Simulation summary

Formula & Functional & Result \\
\hline
CpH adsorbed on Sc/Si-terminated ScSi(010) (axes c < a < b) & rev-vdW-DF2 & d(C_ads–Sc_surf), shortest 2.54 Å; longest intra-adsorbate C-C bond length 1.55 Å \\
Al(C2H5)3Cl adsorbed on the Al/Sc termination of Al3Sc(111) & rev-vdW-DF2 & d(C_ads–Sc_surf), shortest 2.75 Å; d(H_ads–Sc_surf), shortest 2.29 Å; d(Cl_ads–Al_surf), shortest 2.53 Å; d(Cl_ads–Sc_surf), shortest 2.64 Å; d_max(Al-C) within the adsorbate 2.02 Å; C–C bond distance in the adsorbate 1.54 Å \\